Computed values

* Ti4ZnPt intermetallic [Cmmm, No. 65]: vdW-DF-cx (remark: doubtful: it includes the strain energy of another functional's geometry) ΔE_mix vs. I4/mmm Ti2Pt and I4/mmm Ti2Zn 5.313 meV/atom